[r²SCAN] Co substitution for Al at the coincidence-lattice interface between IrAl(110) and O-terminated α-quartz SiO₂(0001), lowest-energy site, one solute atom per 1.27 nm², 10:6 surface unit cell match, twist angle 0°, SiO₂ strain 1.4% and -0.6% (remark: an idealized interface, with no sites tried inside the SiO2; the partner has distorted; the host has moments that may be an artifact): distance from the Co solute to the nearest Ir atom = 2.51 Å, distance from the Co solute to the nearest Al atom = 2.77 Å, Q_Bader(Co solute) = 0.47 e, Hirshfeld-partitioned magnetic moment of solute Co = 2.12 Bohr magnetons, Voronoi cell volume of the Co solute = 17.4 Å^3